DFT results

Crystal & Space group & Theory & Resistivity at 300 K [μΩ cm] \\
\hline
La$_{2}$O & P4/mmm & PBEsol & 32.2 \\
TiV2Si2 & P4/mbm & PBEsol & 38.3 \\